crystal & symmetry & system & method & remark & result & experimental value \\
\hline
Sr$_{2}$MgAl & R3m, No. 160 & - & r²SCAN+SOC & - & formation enthalpy -0.1 eV per atom & - \\
HfTiMnAu & P4mm, No. 99 & - & DFT-r2SCAN & without LO-TO splitting & maximum zone-center phonon frequency (no LO-TO splitting) 299 1/cm & - \\
TiGe & P63/mmc & - & SevenNet-0 (machine-learned potential) & - & volume 18 Å^3/atom & - \\
BiTaO$_{4}$ & P2/c, No. 13 & - & evGW0@r²SCAN & - & calculated energy band gap 4.0 eV & BiTaO4 (phase not stated): band gap 2.7 eV \\
GeSi7 & Cm & - & DFT-PBEsol & - & calculated minimum direct band gap 0.757 eV & - \\
MgLaGa2 & P4/mmm & - & DFT-r2SCAN & - & density of states within about 0.2 eV of the Fermi energy 0.388 states/eV per atom & - \\
PtCuPS$_{2}$ & Cmc2$_{1}$, No. 36 & - & DFT-PBEsol & without LO-TO splitting & maximum zone-center phonon frequency (no LO-TO splitting) 471 1/cm & - \\
AlSBr & C2/m & - & DFT (LDA) & - & calculated energy band gap 3.0 eV & - \\
RaPbSe2 & R-3m & - & optB88-vdW & - & effective mass of electrons 0.22 m0 & - \\
SrBi$_{2}$S$_{6}$ & P$\bar{3}$1m, No. 162 & uniaxial [1$\bar{1}$00] strain of -1% & DFT-r2SCAN & - & average transverse strain 0.423 % & - \\
MoSnSSe$_{3}$ & P3m1, No. 156 & - & rVV10 & - & crystal density 5.795 g/cm^3; ⟨d$_{NN}$⟩ 2.649 angstrom; a-axis lattice constant 3.536 angstrom; lattice parameter c 12.80 angstrom; ⟨d$_{NN}$⟩ (Mo site, 6-fold coordination) 2.568 angstrom & - \\
La$_{2}$RuTe & R$\bar{3}$m, No. 166 & - & DFT-PBEsol & - & formation enthalpy -0.7 eV per atom & - \\
Pb$_{2}$Ag$_{2}$SeTeF$_{2}$ & P4mm, No. 99 & - & DFT-r2SCAN & - & reciprocal of the direction-averaged inverse hole effective mass 0.376 m0 & - \\
MoNi & Pmma, No. 51 & +6.75% shear deformation between [001] and [100] & DFT-r2SCAN & without LO-TO splitting & maximum zone-center phonon frequency (no LO-TO splitting) 275 1/cm & - \\
TiMo$_{3}$C$_{2}$N$_{2}$ & P$\bar{3}$m1, No. 164 & - & mBEEF & - & density of states within about 0.2 eV of the Fermi energy 0.421 states/eV per atom & - \\
Cs3Li3P2 & R-3m & on the lattice of Cs3Li3As2 & evGW@r²SCAN & - & calculated minimum direct band gap 2.925 eV & - \\
Al$_{3}$SbS$_{4}$Se$_{2}$ & Cm, No. 8 & - & LAK & - & reciprocal of the direction-averaged inverse hole effective mass 1.159 m0 & - \\
Au2GeSiS4 & Fmm2 & - & DFT-PBEsol & - & volume 20 Å^3/atom & - \\
CdSc$_{2}$O$_{4}$ & P$\bar{4}$2m, No. 111 & - & DFT-HSE06 & - & lowest optical phonon frequency at Γ (imaginary shown as negative) 110.7 1/cm & - \\
ZrSi$_{2}$CGe$_{2}$ & Imm2, No. 44 & - & rev-vdW-DF2 & doubtful: it includes the strain energy of another functional's geometry & formation enthalpy 0.1 eV per atom & - \\
MnCo$_{2}$Ga$_{3}$ & P4/mmm, No. 123 & - & HLE17 & - & total magnetic moment per atom 0.7 μ_B/atom & - \\
HgSe & P3$_{2}$21, No. 154 & uniaxial [1$\bar{1}$00] strain of -2.25% & GLLB-SC & - & calculated minimum direct band gap 2.273 eV & unstrained HgSe (F-43m): band gap 0.0 eV (zero-gap material) \\
Ni$_{5}$GeGa & P4/mmm, No. 123 & - & DFT-HSE06 & - & volume 12 Å^3/atom & - \\
Mg$_{6}$RhIn$_{2}$ & P$\bar{6}$2m, No. 189 & - & DFT-HSE06 & doubtful: it includes the strain energy of another functional's geometry & formation enthalpy -0.3 eV per atom & - \\